Formula & Space group & Case & Method & Remark & Result \\
\hline
monoclinic hafnium oxide & - & As dopant on a Hf site (As_Hf), total spin moment of 1 μB in the 0 charge state and 0 μB in the -1 charge state & HISS & one charge is never the lowest (negative U); the host also self-traps holes; such values missed their lab check & emission width at 0 K (hole capture at charge -1) 0.50 eV \\
diamond cubic Si & Fd-3m & interstitial Nb, net spin 3 μB at charge +2 and 2 μB at charge +1 & DD-r2SCAN & such values missed their lab check & emission width at 0 K (electron capture at charge +2) 0.11 eV \\
β-silicon nitride & - & Sb dopant on a N site (Sb_N), N site with 3 Si ligands, mean bond length 1.74 Å, net spin moment 0 μB when the charge is +2 and 1 μB when it is +1, metastable geometry at charge +2 & HSE06 & it has rearranged away from the named sites; one charge is never the lowest (negative U); such values missed their lab check & emission width at 0 K (electron capture at charge +2) 0.56 eV \\